Computed values

Within r²SCAN+rVV10, wurtzite AlN with In replacing Al at the 180° domain wall on (21-30) (an IDB* with a kink every 2½ cells, whose step moves those kinks, charge 0, one defect per 82 Å² of wall) is found to have a minimum In bond length at the lowest-energy domain-wall site of 2.09 Å, a QB(In), lowest-energy site at the wall of 1.56 e, a distance from In to its nearest bonded neighbour in the preferred domain of 2.09 Å and a Bader charge of In in its preferred domain of 1.56 e.
wurtzite GaN with In replacing Ga at the 180° domain wall on (21-30) (an IDB* with a kink every 2½ cells, whose step moves those kinks, charge 0, one defect per 87 Å² of wall) was studied in r²SCAN+rVV10, where its minimum In bond length at the lowest-energy domain-wall site equals 2.10 Å, its QB(In), lowest-energy site at the wall equals 1.58 e, its distance from In to its nearest bonded neighbour in the preferred domain equals 2.10 Å and its Bader charge of In in its preferred domain equals 1.58 e.